Calculated properties

According to DFT-PBEsol, KLiTeBr4Cl2 (space group C2) has a minimum optical phonon frequency ω_min at the Γ point (imaginary modes negative) of 31.67 cm⁻¹.

According to DFT-r2SCAN, Zn4HgS4Te (space group Cm) has a volume per atom of 22 Å3/atom.

According to DFT-PBEsol, BaPtGe (space group P213) has a density of electronic states g(E) within roughly 0.4 eV on either side of the Fermi level of 0.291 states/eV per atom.

According to DFT-HSE06, Zr3PdNi3Bi4 (space group Pm) has a computed band gap of 0.0 eV.

At the PET-MAD-S 1.6 (machine-learned potential) level, NaLiRaSnS4 (space group I-4) shows an enthalpy of formation of -1.4 eV atom⁻¹.

At the GW (G0W0@r2SCAN) level, W3MoO12 (space group I4mm) (+1% biaxial strain in the (110) plane) shows a computed Eg (direct) of 1.132 eV.

According to DFT-r2SCAN, tantalum diarsenide (space group C2/m) (+2% biaxial strain in the (001) plane, other dimensions held) has a mean nearest-neighbour (NN) spacing of 2.638 Å, a d_min(Ta–first shell) of 2.689 Å and a longest Ta–neighbour distance in the first coordination sphere of 3.490 Å.

At the DFT-PBEsol level, LaCo2Ga (space group P63/mmc) (on the lattice of LaPd2Ga) shows a computed band gap of 0.0 eV.

At the DFT-r2SCAN level, Ni5Au3 (space group Cmmm) shows a volume per atom of 13 Å3/atom.

At the DFT-PBEsol level, TiVCr (space group Imma) shows a density of electronic states g(E) within roughly 0.2 eV on either side of the Fermi level of 0.957 states/eV per atom, a G_Hill of 56.81 GPa, a VRH Young's modulus of 153.8 GPa, a Poisson's ratio νH in the Hill approximation of 0.354, a longitudinal sound speed in the polycrystalline material of 6.422 km/s and a shear sound speed (polycrystalline) of 3.053 km/s.

According to DFT-PBEsol, Li5AgCu (space group Imm2) has a minimum optical phonon frequency ω_min at the Γ point (imaginary modes negative) of 27.68 cm⁻¹.

According to DFT-PBEsol, PtCu5 (space group P2/m) (remark: without LO-TO splitting) has a highest optical phonon frequency at Γ of 267 cm⁻¹.

According to DFT-PBEsol, Na4HF3 (space group Pm-3m) has an enthalpy of formation of -2.1 eV atom⁻¹.

According to DFT (LDA), a sheet of ScGeBiTe4 (remark: doubtful) has a conduction band minimum below the vacuum level of 5.0 eV.

At the vdW-DF-cx level, K2AlH5 (space group P4/mmm) shows a θD from the mean sound velocity of 437.0 K.

According to HSE06+D3(BJ), C8H12 (space group C2/c) has a computed Eg (direct) of 7.200 eV.